Computed values

With r²SCAN, we obtain for V5Al8 (Fmm2) an average Bader volume per V atom of 14.0 Å³ and an average Bader volume per Al atom of 15.8 Å³.